First-principles data

Zn3Cu2Rh (P4/mmm) by MACE-MPA-0 (machine-learned potential) => VRH shear modulus G 46.78 GPa, Young's modulus (Voigt–Reuss–Hill average) 125.0 GPa, elastic constant C11 153.7 GPa, elastic constant C12 116.6 GPa, elastic constant C13 112.1 GPa, elastic constant C33 150.9 GPa
Mo2Ta3 (R-3m) by EAM (force field) => VRH shear modulus G 87.35 GPa, Young's modulus (Voigt–Reuss–Hill average) 230.7 GPa, elastic constant C11 339.0 GPa, elastic constant C12 160.1 GPa, elastic constant C13 145.8 GPa, elastic constant C33 348.8 GPa
Sc2SrBaTe6 (Cm) by GGA-PBEsol => VRH shear modulus G 11.17 GPa, Young's modulus (Voigt–Reuss–Hill average) 29.11 GPa, highest Γ-point phonon frequency of the simulation cell 222.5 cm-1, ΔE_mix vs. C2/m BaScTe3 and C2/m SrScTe3 2.415 meV per atom, Hill-averaged Poisson ratio 0.303, isotropic aggregate VP 2.802 km/s
Sr3SiO5 (P-43m) by rigid-ion Morse (force field) => VRH shear modulus G 31.51 GPa, Young's modulus (Voigt–Reuss–Hill average) 82.46 GPa, elastic constant C11 97.67 GPa, elastic constant C12 58.84 GPa, elastic constant C44 43.59 GPa, Hill-averaged Poisson ratio 0.308
Mg2CdZnSe4 (I-42m) by PET-OMAD-S (machine-learned potential) => VRH shear modulus G 15.84 GPa, Young's modulus (Voigt–Reuss–Hill average) 43.04 GPa, elastic constant C11 63.49 GPa, elastic constant C12 45.01 GPa, elastic constant C13 44.11 GPa, elastic constant C33 62.66 GPa
ZrReSn2S8 (C2/m) by PET-MAD-S 1.6 (machine-learned potential) => VRH shear modulus G 24.98 GPa, Young's modulus (Voigt–Reuss–Hill average) 62.45 GPa, Hill-averaged Poisson ratio 0.250, isotropic aggregate VP 4.031 km/s, transverse sound velocity vt of the polycrystalline aggregate 2.327 km/s, elastic Debye temperature θD 269.9 K
Tl5CuY (P4/mmm) by SevenNet-l3i5 (machine-learned potential) => VRH shear modulus G 8.29 GPa, Young's modulus (Voigt–Reuss–Hill average) 23.44 GPa, elastic constant C11 52.19 GPa, elastic constant C12 40.53 GPa, elastic constant C13 41.16 GPa, elastic constant C33 55.59 GPa
Au3PdN (Pm-3m) by SevenNet-l3i5 (machine-learned potential) => VRH shear modulus G 25.02 GPa, Young's modulus (Voigt–Reuss–Hill average) 72.07 GPa, elastic constant C11 247.7 GPa, elastic constant C12 176.9 GPa, elastic constant C44 19.78 GPa, Hill-averaged Poisson ratio 0.440
InLaLi2O4 (I-42m) by GGA-PBEsol => VRH shear modulus G 32.90 GPa, Young's modulus (Voigt–Reuss–Hill average) 88.31 GPa, elastic constant C11 224.9 GPa, elastic constant C12 68.47 GPa, elastic constant C13 56.93 GPa
AlAsO4 (Cmcm) by PET-OMAD-S (machine-learned potential) => VRH shear modulus G 72.03 GPa, Young's modulus (Voigt–Reuss–Hill average) 175.7 GPa, Hill-averaged Poisson ratio 0.219, isotropic aggregate VP 6.809 km/s, transverse sound velocity vt of the polycrystalline aggregate 4.083 km/s, elastic Debye temperature θD 611.7 K
Mn3V (Pm-3m) by SevenNet-0 (machine-learned potential) => VRH shear modulus G 13.83 GPa, Young's modulus (Voigt–Reuss–Hill average) 40.76 GPa, elastic constant C11 269.8 GPa, elastic constant C12 256.4 GPa, elastic constant C44 22.41 GPa, Hill-averaged Poisson ratio 0.474
Al3VMn2 (P4/mmm) by MACE-MPA-0 (machine-learned potential) => VRH shear modulus G 68.90 GPa, Young's modulus (Voigt–Reuss–Hill average) 178.0 GPa, elastic constant C11 241.0 GPa, elastic constant C12 53.32 GPa, elastic constant C13 123.6 GPa, elastic constant C33 203.4 GPa
RhAs2 (P21/c) by r2SCAN meta-GGA => VRH shear modulus G 91.86 GPa, Young's modulus (Voigt–Reuss–Hill average) 228.2 GPa, Hill-averaged Poisson ratio 0.242, isotropic aggregate VP 5.807 km/s, transverse sound velocity vt of the polycrystalline aggregate 3.387 km/s
A15 Mo3Si (Pm-3n) by PET-OMAD-S (machine-learned potential) => VRH shear modulus G 136.8 GPa, Young's modulus (Voigt–Reuss–Hill average) 346.5 GPa, elastic constant C11 486.6 GPa, elastic constant C12 128.4 GPa, elastic constant C44 114.1 GPa, Hill-averaged Poisson ratio 0.267; vs experimental value: Young's modulus 295 GPa (A15), C11 505 GPa (single crystal, nanoindentation), C44 130 GPa (single crystal, nanoindentation)
PtLaSbO6 (P312) by MACE-MPA-0 (machine-learned potential) => VRH shear modulus G 44.44 GPa, Young's modulus (Voigt–Reuss–Hill average) 119.4 GPa, elastic constant C11 207.8 GPa, elastic constant C12 111.1 GPa, elastic constant C13 92.11 GPa, elastic constant C33 155.6 GPa
FeRuTiGe (F-43m) by PET-OMat-S (machine-learned potential) => VRH shear modulus G 110.9 GPa, Young's modulus (Voigt–Reuss–Hill average) 284.0 GPa, elastic constant C11 370.1 GPa, elastic constant C12 138.8 GPa, elastic constant C44 107.8 GPa, Hill-averaged Poisson ratio 0.281
AlNaS2 (R3m) by GGA-PBEsol => VRH shear modulus G 34.44 GPa, Young's modulus (Voigt–Reuss–Hill average) 87.40 GPa, elastic constant C11 137.2 GPa, elastic constant C12 43.79 GPa, elastic constant C13 22.01 GPa
Pb2As2STe4 (R3m) by rVV10 => VRH shear modulus G 10.93 GPa, Young's modulus (Voigt–Reuss–Hill average) 29.72 GPa, elastic constant C11 64.46 GPa, elastic constant C12 26.39 GPa, elastic constant C13 24.38 GPa
AgBGeO4 (I-4) by GGA-PBEsol => VRH shear modulus G 39.19 GPa, Young's modulus (Voigt–Reuss–Hill average) 104.2 GPa, elastic constant C11 161.0 GPa, elastic constant C12 79.04 GPa, elastic constant C13 82.29 GPa
SrLaCuIn (F-43m) by PET-MAD-S 1.6 (machine-learned potential) => VRH shear modulus G 16.44 GPa, Young's modulus (Voigt–Reuss–Hill average) 43.42 GPa, elastic constant C11 58.05 GPa, elastic constant C12 31.42 GPa, elastic constant C44 18.93 GPa, Hill-averaged Poisson ratio 0.320
WRu3Al2 (P4/mmm) by PET-OMat-S (machine-learned potential) => VRH shear modulus G 100.4 GPa, Young's modulus (Voigt–Reuss–Hill average) 261.4 GPa, elastic constant C11 307.3 GPa, elastic constant C12 154.7 GPa, elastic constant C13 181.4 GPa, elastic constant C33 336.4 GPa
Li3Cl2At (Imm2) by PET-MAD-S 1.6 (machine-learned potential) => VRH shear modulus G 7.88 GPa, Young's modulus (Voigt–Reuss–Hill average) 20.95 GPa, Hill-averaged Poisson ratio 0.329, isotropic aggregate VP 3.031 km/s, transverse sound velocity vt of the polycrystalline aggregate 1.531 km/s, elastic Debye temperature θD 175.2 K
Zr2N2O (I4/mmm) by r2SCAN meta-GGA => VRH shear modulus G 40.26 GPa, Young's modulus (Voigt–Reuss–Hill average) 111.3 GPa, elastic constant C11 192.1 GPa, elastic constant C12 133.1 GPa, elastic constant C13 126.7 GPa
Y2Pt3NiAl2 (P3m1) by PET-OMat-S (machine-learned potential) => VRH shear modulus G 45.46 GPa, Young's modulus (Voigt–Reuss–Hill average) 120.3 GPa, elastic constant C11 190.7 GPa, elastic constant C12 104.1 GPa, elastic constant C13 70.64 GPa, elastic constant C33 160.4 GPa
TaAlBa2O6 (Fm-3m) by PET-OMat-S (machine-learned potential) => VRH shear modulus G 89.63 GPa, Young's modulus (Voigt–Reuss–Hill average) 227.1 GPa, elastic constant C11 236.2 GPa, elastic constant C12 125.2 GPa, elastic constant C44 123.6 GPa, Hill-averaged Poisson ratio 0.267
ScCaLiF6 (P3) by GGA-PBEsol => VRH shear modulus G 42.94 GPa, Young's modulus (Voigt–Reuss–Hill average) 111.6 GPa, elastic constant C11 139.6 GPa, elastic constant C12 66.27 GPa, elastic constant C13 70.76 GPa
Zn3STe2 (Imm2) by PET-OMAD-S (machine-learned potential) => VRH shear modulus G 26.41 GPa, Young's modulus (Voigt–Reuss–Hill average) 68.35 GPa, Hill-averaged Poisson ratio 0.294, isotropic aggregate VP 4.094 km/s, transverse sound velocity vt of the polycrystalline aggregate 2.211 km/s, elastic Debye temperature θD 252.1 K
MgLaCuP2 (P3m1) by PET-MAD-S 1.6 (machine-learned potential) => VRH shear modulus G 42.74 GPa, Young's modulus (Voigt–Reuss–Hill average) 107.5 GPa, elastic constant C11 139.7 GPa, elastic constant C12 39.69 GPa, elastic constant C13 48.36 GPa, elastic constant C33 114.8 GPa
In4P2AsSb (P-42m) by r2SCAN meta-GGA => VRH shear modulus G 29.07 GPa, Young's modulus (Voigt–Reuss–Hill average) 74.75 GPa, elastic constant C11 84.08 GPa, elastic constant C12 45.25 GPa, elastic constant C13 45.02 GPa
CrW3 (Pm-3n) by GGA-PBEsol => VRH shear modulus G 149.3 GPa, Young's modulus (Voigt–Reuss–Hill average) 385.9 GPa, elastic constant C11 639.2 GPa, elastic constant C12 145.4 GPa, elastic constant C44 105.3 GPa, Hill-averaged Poisson ratio 0.293
Tl2Al2SSe3 (P3m1) by PET-OMAD-S (machine-learned potential) => VRH shear modulus G 27.08 GPa, Young's modulus (Voigt–Reuss–Hill average) 69.80 GPa, elastic constant C11 91.85 GPa, elastic constant C12 37.25 GPa, elastic constant C13 34.79 GPa, elastic constant C33 98.88 GPa
RhMoZrHf (P4mm) by SevenNet-0 (machine-learned potential) => VRH shear modulus G 25.12 GPa, Young's modulus (Voigt–Reuss–Hill average) 71.85 GPa, elastic constant C11 215.9 GPa, elastic constant C12 157.5 GPa, elastic constant C13 153.8 GPa, elastic constant C33 188.2 GPa